First-principles data

single Ag adatom on a free-standing pristine 1H-MoS2 monolayer, transition state for permeation through the layer by r2SCAN+rVV10 => deformation energy of the sheet 7.63 eV
lone Au atom on unsupported monolayer 1H-MoS2 with one S vacancy on the upper face, under 6% in-plane biaxial tension, transition state for permeation through the layer by r2SCAN+rVV10 (remark: the highest hop lies on one face, not in the crossing) => deformation energy of the sheet 0.09 eV
Y adatom on free-standing graphene with a H-passivated six-atom pore (one ring missing), one H on each of the 6 rim atoms, transition state for permeation through the layer by r2SCAN+rVV10 => deformation energy of the sheet 2.93 eV
single Bi adatom on a free-standing pristine 1H-TaS2 monolayer, transition state for permeation through the layer by rev-vdW-DF2 => deformation energy of the sheet 6.31 eV
single Pd atom on freestanding monolayer h-BN with a divacancy, transition state for permeation through the layer by r2SCAN+rVV10 => deformation energy of the sheet 1.10 eV
single Sn atom on suspended single-layer GaSe with one V_Se in the top face, transition state for permeation through the layer by r2SCAN+rVV10 => deformation energy of the sheet 4.25 eV
Ru adatom on a free-standing 1H-MoS2 monolayer containing a single top-layer S vacancy, transition state for permeation through the layer by r2SCAN+rVV10 => deformation energy of the sheet 5.84 eV
one Al atom on free-standing pristine hexagonal bilayer SiO2, at the transition state for passing through by r2SCAN+rVV10 => deformation energy of the sheet 0.18 eV
one Sb atom on free-standing monolayer 1H-MoS2 with a 21.8° tilt boundary of pentagons and heptagons, with Mo-Mo bonds, at the transition state for passing through by r2SCAN+rVV10 (remark: the saddle is unconfirmed) => deformation energy of the sheet 3.09 eV
single Sn atom on freestanding 1H-WS2 monolayer with two adjacent S vacancies in the top S layer, transition state for permeation through the layer by r2SCAN+rVV10 => deformation energy of the sheet 6.58 eV
Mn adatom on a free-standing 1H-MoSe2 monolayer containing a single top-layer Se vacancy, transition state for permeation through the layer by r2SCAN+rVV10 => deformation energy of the sheet 3.28 eV
one Cl atom on free-standing pristine hexagonal bilayer SiO2, at the transition state for passing through by r2SCAN+rVV10 => sheet deformation energy 0.24 eV, total spin moment M_s 1 Bohr magnetons
isolated Mo atom on substrate-free 1H-WS2 single layer with a through-thickness S divacancy, one S atom missing from each face at the same lateral site, transition state for permeation through the layer by r2SCAN+rVV10 => deformation energy of the sheet 5.02 eV
lone Ta adatom on a suspended 1T-PtSe2 sheet, one layer thick, with a single Pt vacancy, transition state for permeation through the layer by r2SCAN+rVV10 => deformation energy of the sheet 3.35 eV
single Ta atom on freestanding 1T-PtS2 monolayer with two S vacancies at nearest sites on opposite faces, transition state for permeation through the layer by r2SCAN+rVV10 => deformation energy of the sheet 4.00 eV
single nickel adatom on suspended monolayer HfSe2 (1T polytype) without defects, transition state for permeation through the layer by r2SCAN+rVV10 => deformation energy of the sheet 1.83 eV